First-principles data

- orthorhombic MgCd2Hg2Te5 (Imm2): MACE-MPA-0 (machine-learned potential) lowest Γ-point phonon frequency excluding acoustic modes (imaginary reported as negative) 23.44 1/cm
- trigonal In6As5N (P31m), ε_biax = +1% in the (10-10) plane: BEEF-vdW lowest Γ-point phonon frequency excluding acoustic modes (imaginary reported as negative) 44.18 1/cm
- monoclinic Mg2C3 (C2/m), ε_biax = -1.5% in the (100) plane: HISS lowest Γ-point phonon frequency excluding acoustic modes (imaginary reported as negative) 250.4 1/cm
- tetragonal MnRh2Al3 (P4/mmm), ε_biax = +3% in the (110) plane: HSE06 lowest Γ-point phonon frequency excluding acoustic modes (imaginary reported as negative) 89.73 1/cm
- trigonal HfTiSn2C4 (P3m1), -3% (11-20) biaxial strain, out-of-plane dimension fixed: r2SCAN lowest Γ-point phonon frequency excluding acoustic modes (imaginary reported as negative) 57.39 1/cm, one-third of the trace of the high-frequency dielectric tensor 10.66, mean long-wavelength refractive index 3.266
- cubic VF3 (Pm-3m): r2SCAN lowest Γ-point phonon frequency excluding acoustic modes (imaginary reported as negative) 200.4 1/cm
- monoclinic CaZrGeO5 (C2/c), ε_biax = -1.6% in the (001) plane: r2SCAN lowest Γ-point phonon frequency excluding acoustic modes (imaginary reported as negative) -50.98 1/cm, one-third of the trace of the high-frequency dielectric tensor 3.635, mean long-wavelength refractive index 1.907
- orthorhombic BAlAs2 (Pmm2), ε_biax = +1.5% in the (001) plane: HSE06 lowest Γ-point phonon frequency excluding acoustic modes (imaginary reported as negative) 79.36 1/cm
- K2NiF4-type Ba2ZrO4: r2SCAN lowest Γ-point phonon frequency excluding acoustic modes (imaginary reported as negative) 82.55 1/cm, one-third of the trace of the high-frequency dielectric tensor 4.152, mean long-wavelength refractive index 2.038, extraordinary minus ordinary refractive index 0.033
- Co2FeSi (Fm-3m), +2.25% biaxial strain in the (001) plane: PBEsol lowest Γ-point phonon frequency excluding acoustic modes (imaginary reported as negative) 190.4 1/cm
- MgNbGa2 (P4/mmm), on the lattice of MgZrGa2: SOGGA lowest Γ-point phonon frequency excluding acoustic modes (imaginary reported as negative) 132.6 1/cm
- tetragonal Ti2N2S (I4/mmm): PBEsol lowest Γ-point phonon frequency excluding acoustic modes (imaginary reported as negative) 81.31 1/cm
- Ti2W (C2/m): SevenNet-l3i5 (machine-learned potential) lowest Γ-point phonon frequency excluding acoustic modes (imaginary reported as negative) 93.33 1/cm
- IrPdCuAl (F-43m), +1% uniaxial strain along [110], other dimensions held: PBEsol lowest Γ-point phonon frequency excluding acoustic modes (imaginary reported as negative) 148.8 1/cm
- monoclinic NiCu2Sn4 (C2/m): HSE06 lowest Γ-point phonon frequency excluding acoustic modes (imaginary reported as negative) 72.71 1/cm
- monoclinic Sr4ZnCdBi4 (Cm), ε_biax = +1.2% in the (001) plane: r2SCAN lowest Γ-point phonon frequency excluding acoustic modes (imaginary reported as negative) 43.34 1/cm